DFT results

When the transition state of the gas-phase ligand exchange Ni(acac)2 + Al(CH3)3 → Ni(acac)(CH3) + Al(acac)(CH3)2 (triplet path, step 2 of 2; acac: acetylacetonate) is calculated with ωB97X-D3(BJ), the net spin population on the first reactant fragment is 1.84.
We ran ωB97X-D3(BJ) on the product complex of the gas-phase abstraction Ni(tmeda)Cl2 + O → Ni(CH3N(CH2)CH2CH2N(CH3)CH3)Cl2 + OH (triplet; tmeda: tetramethylethylenediamine) (remark: spin-contaminated) and found that its net spin population on the first reactant fragment is 1.32.
When the product complex for the gas-phase protonolysis reaction PtF₆ + HCl → PtClF₅ + HF (triplet state) is calculated with ωB97X-D3(BJ), the net spin population on the first reactant fragment is 1.22.